{"compound": "tetragonal MgPdAu6", "space_group": "I4/mmm, #139", "system": "ε_biax = -2.4% in the (001) plane", "method": "DFT-PBEsol", "remark": "doubtful", "energy relative to the unstrained cell [meV/atom]": 8.467}
{"compound": "triclinic TiSOCl6", "space_group": "P-1, #2", "system": "ε_biax = -3% in the (001) plane", "method": "rev-vdW-DF2", "energy relative to the unstrained cell [meV/atom]": 3.154, "mean in-plane stress, positive in tension [GPa]": -0.605}
{"compound": "trigonal Hf6CN2", "space_group": "P-31m, #162", "system": "(10-10) biaxial strain, ε∥ = -1.5%, ε⊥ = 0", "method": "SevenNet-0 (machine-learned potential)", "energy relative to the unstrained cell [meV/atom]": 9.193, "mean in-plane stress, positive in tension [GPa]": -6.463}
{"compound": "trigonal Hf4SnS7Se3", "space_group": "P3m1, #156", "system": "uniaxial [11-20] strain of +1.6%", "method": "rev-vdW-DF2", "energy relative to the unstrained cell [meV/atom]": 2.132, "uniaxial stress, positive in tension [GPa]": 1.900}